Simulation summary

Nb3Se4 (P63/m) (r2SCAN-relaxed structure) was studied in PBEsol + Boltzmann transport with a constant mean free path (remark: the same calculation in r2SCAN missed its lab check; the mean Hall coefficient's sign depends on the scattering that is assumed; so anisotropic that a polycrystal's value can lie far from the mean), where its ordinary RH (B ∥ a, B → 0, 295 K) equals -4.30 ×10⁻¹⁰ m³/C, its ordinary Hall resistivity per unit field ρH/B at 295 K for weak B along c (negative for electron-like conduction) equals -46.1 ×10⁻¹⁰ m³/C and its directionally averaged low-field Hall coefficient R0 at T = 295 K equals -18.2 ×10⁻¹⁰ m³/C.
Pt7Cu (Fm-3m) was studied in r²SCAN + Boltzmann transport with electron-phonon scattering (remark: this method missed its lab check on Hall coefficients for a constant mean free path; may not be converged), where its ordinary RH (295 K, B → 0) equals -0.014 ×10⁻¹⁰ m³/C.
Sr4In2N (I41/amd) (r2SCAN structure) was studied in r²SCAN with spin–orbit coupling + Boltzmann transport with a constant relaxation time (remark: the same calculation in r2SCAN missed its lab check on Hall coefficients for a constant mean free path; so anisotropic that a polycrystal's value can lie far from the mean), where its ordinary RH (B ∥ a, B → 0, 295 K) equals 20.6 ×10⁻¹⁰ m³/C, its ordinary Hall resistivity per unit field ρH/B at 295 K for weak B along c (negative for electron-like conduction) equals 5.96 ×10⁻¹⁰ m³/C and its directionally averaged low-field Hall coefficient R0 at T = 295 K equals 15.8 ×10⁻¹⁰ m³/C.
ZrPtAl (P-62m) (r2SCAN-relaxed structure) was studied in HSE06 + Boltzmann transport with a constant relaxation time (remark: the same calculation in r2SCAN missed its lab check on Hall coefficients for a constant mean free path; so anisotropic that a polycrystal's value can lie far from the mean), where its ordinary RH (B ∥ a, B → 0, 295 K) equals 5.51 ×10⁻¹⁰ m³/C, its ordinary Hall resistivity per unit field ρH/B at 295 K for weak B along c (negative for electron-like conduction) equals 15.2 ×10⁻¹⁰ m³/C and its directionally averaged low-field Hall coefficient R0 at T = 295 K equals 8.73 ×10⁻¹⁰ m³/C.
Within r²SCAN + Boltzmann transport with a constant mean free path, HfPdSi (Pnma) (r2SCAN-optimized geometry with lattice parameters b < a < c) (remark: this method missed its lab check; its Fermi surface is small, so slight doping could change this greatly; the mean Hall coefficient's sign depends on the scattering that is assumed; the bands' parts of the mean Hall coefficient nearly cancel, so unequal scattering could change even its sign) is found to have an ordinary RH (B ∥ a, B → 0, 295 K) of -81.6 ×10⁻¹⁰ m³/C, an ordinary Hall coefficient R0 at 295 K in a weak field parallel to b (negative for electron-like carriers) of 94.0 ×10⁻¹⁰ m³/C, an ordinary Hall resistivity per unit field ρH/B at 295 K for weak B along c (negative for electron-like conduction) of 57.1 ×10⁻¹⁰ m³/C and a directionally averaged low-field Hall coefficient R0 at T = 295 K of 23.2 ×10⁻¹⁰ m³/C.
Within r²SCAN + Boltzmann transport with a constant mean free path, SrSnP (P4/nmm) (r2SCAN-relaxed structure) (remark: this method missed its lab check; without dispersion, so weakly bound layers or chains may lie too far apart; so anisotropic that a polycrystal's value can lie far from the mean) is found to have an ordinary RH (B ∥ a, B → 0, 295 K) of -1.06 ×10⁻¹⁰ m³/C, an ordinary Hall resistivity per unit field ρH/B at 295 K for weak B along c (negative for electron-like conduction) of -3.61 ×10⁻¹⁰ m³/C and a directionally averaged low-field Hall coefficient R0 at T = 295 K of -1.91 ×10⁻¹⁰ m³/C.
YPt2Si2 (P4/nmm) (r2SCAN-relaxed structure) was studied in LAK + Boltzmann transport with a constant mean free path (remark: the same calculation in r2SCAN missed its lab check), where its ordinary RH (B ∥ a, B → 0, 295 K) equals 0.837 ×10⁻¹⁰ m³/C, its ordinary Hall resistivity per unit field ρH/B at 295 K for weak B along c (negative for electron-like conduction) equals 1.35 ×10⁻¹⁰ m³/C and its directionally averaged low-field Hall coefficient R0 at T = 295 K equals 1.01 ×10⁻¹⁰ m³/C.
Within r²SCAN + Boltzmann transport with a constant mean free path, Pd2Ga (Pnma) (r2SCAN structure, axes b < a < c) (remark: this method missed its lab check; the bands' parts of the mean Hall coefficient nearly cancel, so unequal scattering could change even its sign) is found to have an ordinary RH (B ∥ a, B → 0, 295 K) of 0.850 ×10⁻¹⁰ m³/C, an ordinary Hall coefficient R0 at 295 K in a weak field parallel to b (negative for electron-like carriers) of 0.061 ×10⁻¹⁰ m³/C, an ordinary Hall resistivity per unit field ρH/B at 295 K for weak B along c (negative for electron-like conduction) of 1.21 ×10⁻¹⁰ m³/C and a directionally averaged low-field Hall coefficient R0 at T = 295 K of 0.707 ×10⁻¹⁰ m³/C.
Within LAK + Boltzmann transport with a constant relaxation time, CaMgPd (Pnma) (r2SCAN structure, axes b < a < c) (remark: the same calculation in r2SCAN missed its lab check on Hall coefficients for a constant mean free path) is found to have an ordinary RH (B ∥ a, B → 0, 295 K) of -1.99 ×10⁻¹⁰ m³/C, an ordinary Hall coefficient R0 at 295 K in a weak field parallel to b (negative for electron-like carriers) of 0.146 ×10⁻¹⁰ m³/C, an ordinary Hall resistivity per unit field ρH/B at 295 K for weak B along c (negative for electron-like conduction) of -0.848 ×10⁻¹⁰ m³/C and a directionally averaged low-field Hall coefficient R0 at T = 295 K of -0.898 ×10⁻¹⁰ m³/C.
tetragonal dimolybdenum nitride (r2SCAN-relaxed structure) was studied in r²SCAN + Boltzmann transport with a constant mean free path (remark: this method missed its lab check; the lattice has imaginary phonons at 295 K in one or more functionals), where its ordinary RH (B ∥ a, B → 0, 295 K) equals -1.37 ×10⁻¹⁰ m³/C, its ordinary Hall resistivity per unit field ρH/B at 295 K for weak B along c (negative for electron-like conduction) equals -1.73 ×10⁻¹⁰ m³/C and its directionally averaged low-field Hall coefficient R0 at T = 295 K equals -1.49 ×10⁻¹⁰ m³/C.
Within LAK + Boltzmann transport with a constant relaxation time, LiCa2Si3 (Pnnm) (geometry optimized at the r²SCAN level, axis convention c < a < b) (remark: the same calculation in r2SCAN missed its lab check on Hall coefficients for a constant mean free path; so anisotropic that a polycrystal's value can lie far from the mean; numerically unsure, as it hardly conducts in one direction) is found to have an ordinary RH (B ∥ a, B → 0, 295 K) of 5.88 ×10⁻¹⁰ m³/C, an ordinary Hall coefficient R0 at 295 K in a weak field parallel to b (negative for electron-like carriers) of 11.2 ×10⁻¹⁰ m³/C, an ordinary Hall resistivity per unit field ρH/B at 295 K for weak B along c (negative for electron-like conduction) of 18.2 ×10⁻¹⁰ m³/C and a directionally averaged low-field Hall coefficient R0 at T = 295 K of 11.8 ×10⁻¹⁰ m³/C.
BaPb3 (R-3m) (r2SCAN structure) was studied in PBEsol + Boltzmann transport with a constant mean free path (remark: the same calculation in r2SCAN missed its lab check; so anisotropic that a polycrystal's value can lie far from the mean), where its ordinary RH (B ∥ a, B → 0, 295 K) equals 5.13 ×10⁻¹⁰ m³/C, its ordinary Hall resistivity per unit field ρH/B at 295 K for weak B along c (negative for electron-like conduction) equals 5.36 ×10⁻¹⁰ m³/C and its directionally averaged low-field Hall coefficient R0 at T = 295 K equals 5.20 ×10⁻¹⁰ m³/C.
Within r²SCAN + Boltzmann transport with a constant relaxation time, Ti5Al2C3 (R-3m) (r2SCAN structure) (remark: this method missed its lab check on Hall coefficients for a constant mean free path; so anisotropic that a polycrystal's value can lie far from the mean) is found to have an ordinary RH (B ∥ a, B → 0, 295 K) of -5.00 ×10⁻¹⁰ m³/C, an ordinary Hall resistivity per unit field ρH/B at 295 K for weak B along c (negative for electron-like conduction) of 1.88 ×10⁻¹⁰ m³/C and a directionally averaged low-field Hall coefficient R0 at T = 295 K of -2.70 ×10⁻¹⁰ m³/C.
molybdenum (r2SCAN-relaxed structure) was studied in r²SCAN + Boltzmann transport with a constant mean free path (remark: this method missed its lab check; the mean Hall coefficient's sign depends on the scattering that is assumed; the bands' parts of the mean Hall coefficient nearly cancel, so unequal scattering could change even its sign), where its ordinary RH (295 K, B → 0) equals -0.039 ×10⁻¹⁰ m³/C.
Within r²SCAN + Boltzmann transport with a constant relaxation time, LaNiP (P63/mmc) (r2SCAN-relaxed structure) (remark: this method missed its lab check on Hall coefficients for a constant mean free path; so anisotropic that a polycrystal's value can lie far from the mean) is found to have an ordinary RH (B ∥ a, B → 0, 295 K) of 7.68 ×10⁻¹⁰ m³/C, an ordinary Hall resistivity per unit field ρH/B at 295 K for weak B along c (negative for electron-like conduction) of 9.74 ×10⁻¹⁰ m³/C and a directionally averaged low-field Hall coefficient R0 at T = 295 K of 8.37 ×10⁻¹⁰ m³/C.
Within LAK + Boltzmann transport with a constant relaxation time, Ti3Pt5 (Ibam) (after r2SCAN structural relaxation, unit cell with a < c < b) (remark: the same calculation in r2SCAN missed its lab check on Hall coefficients for a constant mean free path) is found to have an ordinary RH (B ∥ a, B → 0, 295 K) of 1.62 ×10⁻¹⁰ m³/C, an ordinary Hall coefficient R0 at 295 K in a weak field parallel to b (negative for electron-like carriers) of 2.63 ×10⁻¹⁰ m³/C, an ordinary Hall resistivity per unit field ρH/B at 295 K for weak B along c (negative for electron-like conduction) of 4.48 ×10⁻¹⁰ m³/C and a directionally averaged low-field Hall coefficient R0 at T = 295 K of 2.91 ×10⁻¹⁰ m³/C.